(111)-oriented CoSi2 with a bare surface ending in the atomic planes Si, Co, Si, P atom (bonded to 3 H, and to Co of the surface) of intact adsorbed PH3, surface coverage 0.91 nm⁻² | r2SCAN+rVV10 | r(P-H) 1.42 Å | P–Co bond length to the surface 2.15 Å | height relative to the topmost heavy atom of the surface before adsorption 1.8 Å
gas-phase electron-impact dissociative ionization Fe(PF3)3 + e⁻ → PF3⁺ + Fe(PF3)2 + 2e⁻ | B2GP-PLYP-D3(BJ)//ωB97X-D3(BJ) (remark: not checked against measurements; spin-contaminated) | reaction threshold energy from thermochemistry at 0 K 12.99 eV
a-InGaZnO4 at a low density of 5.53 g/cm³, O atom (bonded to 1 In and 2 Ga; 3.58 Å from the defect) at interstitial H (charge -1; as a hydroxyl; nearest metals In at 2.5 Å, In at 2.7 Å, Zn at 2.7 Å, In at 2.7 Å and In at 2.9 Å) | HSE06 on r2SCAN geometries (remark: such values missed their lab check; a learned potential made the glass; metals trap two of the electrons, and in HSE06 such forms are almost never as stable as charge +1; includes a lasting rearrangement of the glass) | ¹⁷O quadrupole coupling C_Q (eQV_zz/h) 5.59 MHz
non-crystalline Al2O3 with 7.2 surface OH groups per square nanometer, reaction Mo(C6H6)2 → Mo(C6H6)* + C6H6 at a full inhibitor layer of (dimethylamino)trimethylsilane (bound by SiMe3(NMe2) + H* → SiC3H9* + C2H7N; 2.7 per nm²), less one molecule per cell,, in-plane cell area 1.11 nm² | r2SCAN+rVV10 (remark: not checked against measurements; a structure isn't fully relaxed; one patch of a glass that a learned potential made; the slab has a lower form) | ΔE, separated reactants → separated products 1.31 eV